Simulation summary

compound; system; method; remark; shortest bond length C-C [Å]; longest bond length C-C [Å]; bond length C-Ru (to the surface) [Å]; height above the adsorbate-free surface's top heavy atom [Å]
clean RuAl(110) surface; C atom (bonded to 2 C, and to Ru of the surface) of intact adsorbed dicobalt hexacarbonyl tert-butylacetylene, coverage 1.00 per nm²; r²SCAN+rVV10; "partly dissociated, with a bond stretched by over 18%; at best metastable, as a reacted form is lower"; 1.40; 1.51; 1.93; 2.0